1. Tl2PtCl4Br2 [I4/mmm]: r²SCAN+SOC (remark: doubtful: it includes the strain energy of another functional's geometry) energy of formation -0.89 eV/atom
2. La2Al2SiGeO10 [C2]: r²SCAN energy of formation -3.22 eV/atom
3. monoclinic CuAuAg₃ [C2/c]: r²SCAN energy of formation 0.01 eV/atom
4. orthorhombic Cr₃Co₅ [Cmmm]: PET-OMat-S (machine-learned potential) energy of formation 0.07 eV/atom
5. monoclinic Mo₂S₂SeTe [Cm], ultrathin sheet, 1 layer: MACE-MPA-0+D3(BJ) (machine-learned potential) energy of formation -0.60 eV/atom
6. monoclinic Pd₂Pt₈Ag [C2/m]: PBEsol energy of formation 0.00 eV/atom
7. orthorhombic TlCNS [Pbcm]: PBEsol energy of formation 0.10 eV/atom; vs observed: formation enthalpy 6.8 kcal/mol (single crystal, 298 K)
8. hexagonal Co₂Al₅ [P6₃/mmc]: WC (remark: doubtful: it includes the strain energy of another functional's geometry) energy of formation -0.48 eV/atom; vs observed: formation enthalpy -70 kcal/mol (hexagonal)